With r²SCAN with HSE06 band edges, we obtain for a Fe interstitial defect in bixbyite diindium trioxide [Ia-3] (remark: a lower state may be missing; an unsure finite-size correction; such peaks were too low in GaN) an E_em (radiative h⁺ capture, initial charge +2) of 0.63 eV.
With ωB97X-D3(BJ), we obtain for gaseous RhHCl (name: chlorohydridorhodium) a zero-point vibrational energy (ZPVE) of 0.201 eV.
With HSE06-D3(BJ)//r²SCAN+rVV10, we obtain for the etch step (*Si)2(*SiH)SiF + HF(g) + HF(g) → (*Si)2SiF2 + *SiH2 + HF(g) (HF breaking the Si-Si dimer bond, with a second HF as the proton's relay) on dimer-reconstructed Si(100)-(2×1) surface with each dimer atom capped by one H (1.18 nm² supercell) (remark: r2SCAN+rVV10 missed its lab check on barriers; other bonds change too) a barrier for the reverse step, starting from the adsorbed products of 0.71 eV.
With PBEsol ΔSCF on r²SCAN+rVV10 geometries, we obtain for a surface Ti atom (bonded to 5 N, and to F of the adsorbate; level with the adsorbate-free surface's top heavy atom; one of 4 alike) beside intact adsorbed MoF6 on bare TiN(100) (coverage 0.86 per nm²) (remark: its lab check passed, but had no case like this; its calibration, in a metal, may not carry over) a Ti 2p3/2 binding energy (referenced to the Fermi level, calibrated to one measured line) of 454.94 eV.
With r²SCAN on HSE06 geometries, we obtain for an Al-on-N antisite defect in AlN (aluminium nitride) (charge 0, spin 1, about C3v symmetry, nucleus: N with 4 Al at 1.86 to 1.92 Å, 3.4 Å from the atom with the most spin, mean of 3 alike) a C_Q(¹⁴N) of -0.50 MHz and a spin-up minus spin-down electron count in the atom's Voronoi cell of 0.019 electrons.
Calculations on the reaction [C2H5O]* + MoCl5 → Cl* + [C2H5O]MoCl4 at a full inhibitor layer of ethanol (bound by EtOH + OH* → C2H5O* + H2O; 5.6 per nm²) on Cu2O(100) with 5.6 bridging OH per nm² (a model of copper's native oxide) (1.43 nm² cell, gas at 10 Pa) with transition-state theory on rev-vdW-DF2//r²SCAN+rVV10 (remark: not checked against measurements; from a constrained structure, not a true saddle; with estimated vibrations) yield a log10 of the reactive sticking coefficient at 400 °C of -6.1.
With HSE06 on r²SCAN geometries, we obtain for an O atom (bonded to 1 In, 1 Ga and 2 Zn; 3.81 Å from the defect) at an O vacancy (charge +2; the missing O was bonded to 2 In and 2 Zn; nearest metals In at 2.0 Å, Zn at 2.4 Å, In at 2.5 Å, Zn at 3.2 Å and Zn at 3.3 Å) in amorphous 1:1:2 indium-gallium-zinc oxide (remark: such values missed their lab check; a learned potential made the glass; includes a lasting rearrangement of the glass) an oxygen-17 quadrupolar coupling C_Q of 2.75 MHz.
With r²SCAN+rVV10, we obtain for a substitutional Co impurity at the In site in Al1 As4 In3 [P-43m] (ordered phase of the alloy) (remark: this charge state isn't settled) a nearest-neighbour Co–As distance, charge state 0 of 2.39 angstrom and an off-centre displacement of the Co atom at charge 0 of 0.01 angstrom.
With r²SCAN, we obtain for a Ga atom (bonded to 4 O; 2.37 Å from the defect) at interstitial H (charge -1; as a hydroxyl; nearest metals Ga at 2.4 Å, Zn at 2.5 Å, In at 2.6 Å, Zn at 2.7 Å and Ga at 3.1 Å) in amorphous In-Ga-Zn oxide (In:Ga:Zn = 2:1:1) (remark: such values missed their lab check; a learned potential made the glass; metals trap two of the electrons, and in HSE06 such forms are almost never as stable as charge +1; includes a lasting rearrangement of the glass) a ⁷¹Ga NMR quadrupolar coupling parameter C_Q of -15.3 MHz and an asymmetry parameter η of the electric field gradient tensor of 0.47.
Calculations on the (201) face of PtSi (platinum monosilicide) [Pnma] (outer planes as cut: Si/Pt/Pt/Si at depths of 0.0/0.1/1.1/1.2 Å, axes: 5.7 × 3.6 × 6.0 Å) with optB88-vdW//rev-vdW-DF2 (remark: not checked against measurements) yield a work function φ of 5.32 eV. Experiment gives PtSi (Pnma) a work function of 5.4 eV (approximate mid-value of reported values).
With ωB97M-V//PBE0-D3(BJ), we obtain for the gas-phase reaction HCl → Cl + H (remark: not checked against measurements) a ΔH_rxn at 298 K of 431.5 kJ/mol.
Calculations on Si-terminated TaSi2(10-12) with an adlayer of N atoms (supercell area of 1.53 nm²) with optB88-vdW//rev-vdW-DF2 (remark: not checked against measurements; the surface itself rearranges) yield an average formation energy per adsorbate with respect to N2 gas, 3.9 adsorbates/nm² of -1.25 eV, an average formation energy per adsorbate with respect to N2 gas, 5.9 adsorbates/nm² of -1.13 eV, an average formation energy per adsorbate with respect to N2 gas, 7.9 adsorbates/nm² of -1.10 eV, an average formation energy per adsorbate with respect to N2 gas, 9.8 adsorbates/nm² of -1.02 eV and an average formation energy per adsorbate with respect to N2 gas, 15.7 adsorbates/nm² of -0.90 eV.